Simulation summary

compound, system, method, remark, result
CoH(PF3)2 adsorbed on Co/Si-terminated CoSi(100), -, rev-vdW-DF2, -, net Bader charge on the adsorbate -0.56 e; work function change on adsorption (one adsorbate per 1.17 nm²) 0.50 eV; highest harmonic wavenumber of the adsorbate 1223 cm-1
Mo(PF3)4 adspecies on the Si termination of tetragonal MoSi2(112), -, rev-vdW-DF2, the surface itself rearranges, net Bader charge on the adsorbate -0.23 e; work function change on adsorption (one adsorbate per 1.65 nm²) 0.56 eV; highest harmonic wavenumber of the adsorbate 857 cm-1
"adsorbed AlCl3 on a hydroxylated monoclinic HfO2(-111) slab with 2.3 terminal OH, 2.3 bridging OH and 2.3 H2O per square nanometre", "non-dissociative adsorption, θ = 0.76 nm⁻²", r2SCAN+rVV10, a bond of the surface opens, net Bader charge on the adsorbate 0.11 e; vacuum level shift on adsorption 0.83 eV
CHF3* on β-Ga2O3(010) fluorinated with 2.9 on-top and 8.7 bridging F per nm², "non-dissociative adsorption, θ = 0.73 nm⁻²", r2SCAN+rVV10, "the surface is metastable, as it has a lower form", net Bader charge on the adsorbate 0.01 e; vacuum level shift on adsorption -0.23 eV
HfCl4 adsorbed on Si(111)-(1×1)-Cl with monolayer Cl termination of the top Si atoms, "non-dissociative adsorption, θ = 0.87 nm⁻²", r2SCAN+rVV10, -, net Bader charge on the adsorbate 0.01 e; vacuum level shift on adsorption 0.03 eV
AsH3 on clean C54-TiSi2(001), "non-dissociative adsorption, θ = 0.64 nm⁻²", r2SCAN+rVV10, "the thin slab distorts; the surface is metastable, as it has a lower form; at best metastable, as a reacted form is lower in r2SCAN+rVV10", net Bader charge on the adsorbate -0.03 e; work function change on adsorption -0.26 eV
MoOCl4 on the hydroxylated (-111) facet of monoclinic-phase ZrO2 bearing 4.5 bridging OH nm⁻², "non-dissociative adsorption, θ = 0.75 nm⁻²", r2SCAN+rVV10, a bond of the surface opens, net Bader charge on the adsorbate -0.42 e; vacuum level shift on adsorption 1.15 eV
"clean c-TaN(100) substrate, distorted, after SiCl4 adsorption", "non-dissociative adsorption, θ = 0.65 nm⁻²", r2SCAN+rVV10, "partly dissociated, with a bond stretched by over 18%; the thin slab distorts; the surface is metastable, as it has a lower form; at best metastable, as a reacted form is lower in r2SCAN+rVV10", net Bader charge on the adsorbate -1.27 e; work function change on adsorption 0.73 eV